1. Zn3Te2S [Cc, #9], (33-1) surface plane: r²SCAN+rVV10 surface energy per unit area 0.49 J m⁻²
2. BeGaPSe [R3m], (01-18) surface: DFT-r2SCAN surface energy per unit area 0.73 J m⁻²
3. TeSe2 [C2, #5], (20-1) surface plane: r²SCAN+rVV10 surface energy per unit area 0.28 J m⁻²
4. HgTi3N2 [P6_3/mmc, #194], (10-10) surface plane: DFT-r2SCAN surface energy per unit area 1.71 J m⁻²
5. SiAs4Te7 [P-3m1, #164], (0001) surface plane: r²SCAN+rVV10 surface energy per unit area 0.18 J m⁻²
6. Sc4HfN4 [R-3m], (0001) surface: DFT-r2SCAN surface energy per unit area 1.61 J m⁻²
7. Mn4Co3 [R-3, #148], (3-1-21) surface plane: DFT-r2SCAN surface energy per unit area 2.46 J m⁻²
8. Sr4Nb5O15 [C2/m, #12], (111) surface plane: DFT-r2SCAN surface energy per unit area 1.16 J m⁻²